Calculated properties

2-atom Ir cluster on bare Si0.5Ge0.5(100), with buckled dimers (p(2×2)), lowest form found, including any reaction with the surface / DFT (PBEsol) (remark: the same calculation in r2SCAN+rVV10 missed its lab check; an atom lies within the surface; may include a change of the surface itself; it reacts with the surface, and a lower structure may well be missing) / binding energy per atom against isolated adatoms (positive if bound): 0.35 eV
adsorbed Pd cluster of size n = 6 on Co(0001), lowest form found, unreacted with the surface / RPBE (remark: the same calculation in r2SCAN+rVV10 missed its lab check; a larger cell may hold a lower, longer shape) / binding energy per atom against isolated adatoms (positive if bound): 0.29 eV / energy to detach one atom as an isolated adatom: 0.66 eV / binding energy per atom against free atoms (positive if bound): 3.13 eV / energy to split into adsorbed clusters of 4 and 2 atoms: 0.85 eV / energy to split into adsorbed clusters of 3 and 3 atoms: 0.69 eV
3-atom Rh cluster on bare C54-TiSi2(001), lowest form found, including any reaction with the surface / RPBE (remark: the same calculation in r2SCAN+rVV10 missed its lab check; may include a change of the surface itself; it reacts with the surface, and a lower structure may well be missing; the thin slab distorts; the surface is metastable, as it has a lower form) / binding energy per atom against isolated adatoms (positive if bound): -0.36 eV
Al_2 on Ru(0001)-(2×2)-O (0.25 ML, hcp sites), lowest form found, unreacted with the surface / DFT (PBEsol) (remark: the same calculation in r2SCAN+rVV10 missed its lab check; rests on an intact structure that is metastable against reacting with the surface) / binding energy per atom against isolated adatoms (positive if bound): 0.03 eV / energy to detach one atom as an isolated adatom: 0.07 eV / energy per atom relative to the bulk metal: -0.33 eV / binding energy per atom against free atoms (positive if bound): 4.14 eV
Ti2 cluster adsorbed on clean GaN(10-10), lowest form found, unreacted with the surface / HSE06+D3(BJ)//r²SCAN+rVV10 (remark: the same calculation in r2SCAN+rVV10 missed its lab check; rests on an intact structure that is metastable against reacting with the surface) / binding energy per atom against isolated adatoms (positive if bound): 0.28 eV / energy to detach one atom as an isolated adatom: 0.56 eV / binding energy per atom against free atoms (positive if bound): 4.42 eV
cluster of 3 ruthenium atoms on an octahedrally coordinated (1T) PtSe2 monolayer, lowest form found, unreacted with the surface / r²SCAN+rVV10 (remark: this method missed its lab check; rests on an intact structure that is metastable against reacting with the surface; the flat form isn't level) / binding energy per atom against isolated adatoms (positive if bound): 0.53 eV / energy to detach one atom as an isolated adatom: 1.46 eV / energy per atom relative to the bulk metal: 3.12 eV / binding energy per atom against free atoms (positive if bound): 3.55 eV
Cu_n (n = 6) on bare rutile-phase TiO2(110), lowest form found, unreacted with the surface / r²SCAN+rVV10 (remark: this method missed its lab check; depends on the slab's thickness) / binding energy per atom against isolated adatoms (positive if bound): 0.77 eV / energy to detach one atom as an isolated adatom: 0.63 eV / energy per atom relative to the bulk metal: 1.26 eV / binding energy per atom against free atoms (positive if bound): 2.87 eV / energy to split into adsorbed clusters of 4 and 2 atoms: 1.38 eV / energy to split into adsorbed clusters of 3 and 3 atoms: 1.46 eV
Mn_4/c-TaN(100) (clean surface, distorted cubic substrate), lowest form found, unreacted with the surface / RPBE (remark: the same calculation in r2SCAN+rVV10 missed its lab check; rests on an intact structure that is metastable against reacting with the surface; a soft, vacancy-free slab, unlike the real crystal) / binding energy per atom against isolated adatoms (positive if bound): 0.56 eV / energy to detach one atom as an isolated adatom: 0.77 eV / binding energy per atom against free atoms (positive if bound): 2.16 eV / energy to split into adsorbed clusters of 2 and 2 atoms: 0.73 eV
W_2 cluster supported on a WSe2 monolayer, lowest form found, unreacted with the surface / HSE06+D3(BJ)//r²SCAN+rVV10 (remark: the same calculation in r2SCAN+rVV10 missed its lab check; rests on an intact structure that is metastable against reacting with the surface) / binding energy per atom against isolated adatoms (positive if bound): 1.40 eV / energy to detach one atom as an isolated adatom: 2.80 eV / binding energy per atom against free atoms (positive if bound): 2.79 eV
a 4-atom Mo cluster on α-cristobalite SiO2(101) with 4.9 F per nm², lowest form found, unreacted with the surface / rev-vdW-DF2 (remark: the same calculation in r2SCAN+rVV10 missed its lab check; rests on an intact structure that is metastable against reacting with the surface; a cluster reacted with the surface in this method; the flat form isn't level) / binding energy per atom against isolated adatoms (positive if bound): 3.15 eV / energy per atom relative to the bulk metal: 3.42 eV / binding energy per atom against free atoms (positive if bound): 3.34 eV / energy to split into adsorbed clusters of 2 and 2 atoms: 3.85 eV
adsorbed Ir cluster of size n = 6 on Rh(111), lowest form found, unreacted with the surface / RPBE (remark: the same calculation in r2SCAN+rVV10 missed its lab check; a larger cell may hold a lower, longer shape) / binding energy per atom against isolated adatoms (positive if bound): 1.08 eV / energy to detach one atom as an isolated adatom: 1.79 eV / energy per atom relative to the bulk metal: 1.01 eV / binding energy per atom against free atoms (positive if bound): 5.52 eV / energy to split into adsorbed clusters of 4 and 2 atoms: 2.38 eV / energy to split into adsorbed clusters of 3 and 3 atoms: 2.16 eV
adsorbed Ir cluster of size n = 4 on W(110), lowest form found, unreacted with the surface / RPBE (remark: the same calculation in r2SCAN+rVV10 missed its lab check) / binding energy per atom against isolated adatoms (positive if bound): 0.12 eV / energy to detach one atom as an isolated adatom: 0.30 eV / energy per atom relative to the bulk metal: -0.58 eV / binding energy per atom against free atoms (positive if bound): 7.11 eV / energy to split into adsorbed clusters of 2 and 2 atoms: 0.59 eV